DFT results

Calculations on the (11-20) surface of HfV3In2C2 (space group P3m1) (6.1 Å film) with r²SCAN+rVV10 yield a density of states within about 0.2 eV of the Fermi level of 0.619 states/eV per atom.
With hybrid DFT (HSE06), we obtain for Ca2Rh (111) (space group Fm-3m, cubic) (3.9 Å thick layer) a density of states within about 0.2 eV of the Fermi level of 0.620 states/eV per atom.
Calculations on the (100) surface of Ti2ZnSn (space group I4/mmm) (4.0 Å film) with DFT-PBEsol yield a density of states within about 0.2 eV of the Fermi level of 2.119 states/eV per atom.
With DFT (r2SCAN), we obtain for the (11-20) surface of Ti4AuGaC2 (space group P-6m2) (7.6 Å film) a density of states within about 0.2 eV of the Fermi level of 0.636 states/eV per atom.
With DFT (LDA), we obtain for the (100) surface of YScGa (space group P4/nmm) (10.6 Å film) a density of states within about 0.2 eV of the Fermi level of 1.774 states/eV per atom.
Calculations on Hf2CSn (11-20) (space group R3m, rhombohedral) (4.9 Å thick layer) with DFT-PBEsol yield a density of states within about 0.2 eV of the Fermi level of 0.731 states/eV per atom.
Calculations on LuNi (space group Pnma, orthorhombic) with DFT (LDA) yield a density of states within about 0.2 eV of the Fermi level of 0.641 states/eV per atom.
With hybrid DFT (HSE06), we obtain for the (101) surface of NbW4Mo5 (space group P4/mmm) (9.3 Å film) a density of states within about 0.2 eV of the Fermi level of 0.628 states/eV per atom.
Calculations on the (010) surface of Ag2Nb3Se6Te (space group Amm2) (15.2 Å film) with DFT (r2SCAN) yield a density of states within about 0.2 eV of the Fermi level of 0.224 states/eV per atom.
With r²SCAN+SOC, we obtain for W4Pt5Cu (space group P4/mmm) a density of states within about 0.2 eV of the Fermi level of 0.592 states/eV per atom.
With DFT (LDA), we obtain for Y5Bi4S (110) (space group I4/m, tetragonal) (6.8 Å thick layer) a density of states within about 0.2 eV of the Fermi level of 0.448 states/eV per atom.
With v2-sregTM, we obtain for Pt2Au (100) (space group I4/mmm, tetragonal) (7.0 Å thick layer) a density of states within about 0.2 eV of the Fermi level of 1.094 states/eV per atom.
With DFT (r2SCAN), we obtain for IrCo (10-11) (space group R-3m, rhombohedral) (9.1 Å thick layer) (remark: doubtful: the cells may differ in a second way, such as a distortion that only some of them made, so their differences needn't come from the stated change) a density of states within about 0.2 eV of the Fermi level of 0.914 states/eV per atom, a spin polarisation near the Fermi level of -16.80 % and a largest spin moment on one atom of 2.181 μB.
With WC, we obtain for Ca2ZnGa6 (110) (space group C2/m, monoclinic) (5.0 Å thick layer) (remark: doubtful) a density of states within about 0.2 eV of the Fermi level of 0.373 states/eV per atom.
Calculations on CuSn4 (100) (space group P4/nbm, tetragonal) (12.6 Å thick layer) with DFT (LDA) (remark: doubtful: this method may have relaxed the cell to another structure than the given one) yield a density of states within about 0.2 eV of the Fermi level of 0.429 states/eV per atom.
Calculations on Ti2Ni (101) (space group I4/mcm, tetragonal) (13.2 Å thick layer) with DFT (LDA) yield a density of states within about 0.2 eV of the Fermi level of 1.497 states/eV per atom.
With r²SCAN+SOC, we obtain for HfZrAg (110) (space group I4mm, tetragonal) (4.5 Å thick layer) a density of states within about 0.2 eV of the Fermi level of 1.424 states/eV per atom.
Calculations on a (110) film of Ir5CoAl4 (about 8 Å thick, with Cu for the outermost Co) with HISS yield a density of states within about 0.2 eV of the Fermi level of 0.288 states/eV per atom, a spin polarisation near the Fermi level of 14.47 % and a largest spin moment on one atom of 2.524 μB.
Calculations on the (100) surface of VCoPtPd (space group I-4m2) (7.5 Å film) with DFT-PBEsol (remark: doubtful) yield a density of states within about 0.2 eV of the Fermi level of 1.157 states/eV per atom, a spin polarisation near the Fermi level of -55.12 % and a largest spin moment on one atom of 1.467 μB.
With HSE12, we obtain for LaY3In2 (110) (space group Pmc21, orthorhombic) (4.7 Å thick layer) a density of states within about 0.2 eV of the Fermi level of 0.672 states/eV per atom.
With vdW-DF3-opt2, we obtain for Sc3RhAl3Si2 (10-10) (space group P-62m, hexagonal) (11.4 Å thick layer) a density of states within about 0.2 eV of the Fermi level of 0.453 states/eV per atom.
With DFT-PBEsol, we obtain for the (110) surface of FeCo2Pt (space group P4mm) (3.7 Å film) a density of states within about 0.2 eV of the Fermi level of 1.129 states/eV per atom, a spin polarisation near the Fermi level of -62.13 % and a largest spin moment on one atom of 2.952 μB.
Calculations on Ir2Ni (space group Immm, orthorhombic) with DFT-PBEsol yield a density of states within about 0.2 eV of the Fermi level of 1.097 states/eV per atom and a mean Fermi velocity of 3.693 10⁵ m/s.
Calculations on the (001) surface of Tm (space group Fm-3m) (7.5 Å film) with DFT-PBEsol yield a density of states within about 0.2 eV of the Fermi level of 9.637 states/eV per atom, a spin polarisation near the Fermi level of -93.51 % and a largest spin moment on one atom of 1.118 μB.